{"compound": "Cr₂NiAg₂S₆", "space_group": "C2/m, #12", "method": "r2SCAN", "mean electron mass [m_e]": 1.50}
{"compound": "Bi₃Mg₄K", "space_group": "P4/mmm, #123", "method": "r²SCAN+rVV10", "mean electron mass [m_e]": 0.41}
{"compound": "MgTeO₄", "space_group": "P2/c, #13", "method": "r2SCAN", "mean electron mass [m_e]": 0.40}
{"compound": "Ba2MgSb2", "space_group": "Ibam", "method": "r²SCAN+rVV10", "mean electron mass [m_e]": 0.44}
{"compound": "C₁₂H₁₂HgI₂N₂", "space_group": "P-1, #2", "method": "r²SCAN+rVV10", "mean electron mass [m_e]": 6.80}
{"compound": "Zn2Se3O8", "space_group": "C2/c", "method": "r2SCAN", "mean electron mass [m_e]": 1.20}
{"compound": "CuLi₃Se₂", "space_group": "Ibam, #72", "method": "r2SCAN", "mean electron mass [m_e]": 0.38}
{"compound": "NaAg2SbCl6", "space_group": "R3", "method": "r²SCAN+rVV10", "mean electron mass [m_e]": 1.30}